ωB97M-V//ωB97X-D3(BJ) predicts that gaseous Rh(hfac)(C2H4) (name: (ethylene)(hexafluoroacetylacetonato)rhodium) (remark: not checked against measurements) has an ionization energy without geometry relaxation of 8.10 eV, an AIE of 7.90 eV, a vertical first electron affinity of 1.21 eV, an EA (adiabatic) of 1.82 eV and a vertical detachment energy of the anion of 2.28 eV.